r2SCAN+rVV10 predicts that tetragonal (P42/nmc) ZrO2 with Al on 12.5% of the cation sites, Si on 6.25% of the cation sites and compensating vacancies on 3.12% of the O sites (stress-free, one quasi-random Zr26Al4Si2O62 cell) has a mean net Bader charge of Al of 2.59 e, a mean net Bader charge of Zr of 2.69 e, a mean net Bader charge of Si of 3.30 e and a mean net Bader charge of O of -1.40 e. r2SCAN+rVV10 gives antipolar orthorhombic (Pbca) HfO2 with Al on 12.5% of the cation sites and compensating vacancies on 3.12% of the O sites, with the dopants filling adjacent cation planes in turn, normal to the polar phase's b axis (unstrained Hf28Al4O62 supercell) a mean net Bader charge of Al of 2.59 e, a mean net Bader charge of Hf of 2.72 e and a mean net Bader charge of O of -1.40 e. r2SCAN+rVV10 predicts that indium-doped zinc blende Al0.67Sc0.33N, 12.5 at.% on the cation sublattice (stress-free, Al26Sc16In6N48 SQS supercell, one configuration) has a mean net Bader charge of Al of 2.48 e, a mean net Bader charge of Sc of 1.87 e, a mean net Bader charge of In of 1.48 e and a mean net Bader charge of N of -2.15 e. r2SCAN+rVV10 gives wurtzite Al0.75Sc0.25N co-doped with Mg (2.08% of cation sites) and Hf (2.08% of cation sites) (stress-free, Al34Sc12HfMgN48 SQS supercell, one configuration) a mean net Bader charge of Al of 2.49 e, a mean net Bader charge of Sc of 1.89 e, a mean net Bader charge of Mg of 1.69 e, a mean net Bader charge of Hf of 2.35 e and a mean net Bader charge of N of -2.32 e. r2SCAN+rVV10 gives Al/Ta co-doped orthorhombic Pbcn HfO2 with 6.25% Al and 6.25% Ta on the cation sites (stress-free, Hf28Al2Ta2O64 SQS supercell, one configuration) a mean net Bader charge of Al of 2.60 e, a mean net Bader charge of Hf of 2.74 e, a mean net Bader charge of Ta of 3.05 e and a mean net Bader charge of O of -1.37 e. r2SCAN+rVV10 predicts that w-AlN with 16.7% La on the cation sublattice, ordered as complete columns parallel to c (unstrained Al40La8N48 supercell) has a mean net Bader charge of Al of 2.48 e, a mean net Bader charge of La of 1.84 e and a mean net Bader charge of N of -2.38 e. r2SCAN+rVV10 gives wurtzite Al0.67Sc0.33N with Zn on 8.33% of the cation sites and O on 8.33% of the anion sites (stress-free, one quasi-random Al28Sc16Zn4N44O4 cell) a mean net Bader charge of Al of 2.50 e, a mean net Bader charge of Sc of 1.90 e, a mean net Bader charge of Zn of 1.09 e, a mean net Bader charge of N of -2.25 e and a mean net Bader charge of O of -1.46 e. r2SCAN+rVV10 predicts that wurtzite AlN co-doped with Zn (25% of cation sites) and Hf (25% of cation sites) (stress-free, Al24Zn12Hf12N48 SQS supercell, one configuration) has a mean net Bader charge of Al of 2.50 e, a mean net Bader charge of Zn of 1.09 e, a mean net Bader charge of Hf of 2.33 e and a mean net Bader charge of N of -2.10 e. r2SCAN+rVV10 gives non-polar orthorhombic (Pbcn) HfO2 with Al on 6.25% of the cation sites and compensating vacancies on 1.56% of the O sites (stress-free, one quasi-random Hf30Al2O63 cell) a mean net Bader charge of Al of 2.60 e, a mean net Bader charge of Hf of 2.73 e and a mean net Bader charge of O of -1.38 e. r2SCAN+rVV10 predicts that Lu-doped wurtzite AlN with Lu on 8.33% of cation sites (stress-free, Al44Lu4N48 SQS supercell, one configuration) has a mean net Bader charge of Al of 2.50 e, a mean net Bader charge of Lu of 1.93 e and a mean net Bader charge of N of -2.45 e. r2SCAN+rVV10 predicts that wurtzite Al0.75Sc0.25N with Hf on 6.25% of the cation sites and compensating vacancies on 2.08% of the cation sites ((0001) film at -1% biaxial strain, one quasi-random Al32Sc12Hf3N48 cell) has a mean net Bader charge of Al of 2.50 e, a mean net Bader charge of Sc of 1.88 e, a mean net Bader charge of Hf of 2.35 e and a mean net Bader charge of N of -2.28 e. r2SCAN+rVV10 predicts that B-doped wurtzite Al0.67Sc0.33N with B on 8.33% of cation sites ((0001) thin film under -1% biaxial strain, one quasirandom Al28Sc16B4N48 supercell) has a mean net Bader charge of Al of 2.50 e, a mean net Bader charge of Sc of 1.89 e, a mean net Bader charge of B of 2.25 e and a mean net Bader charge of N of -2.27 e.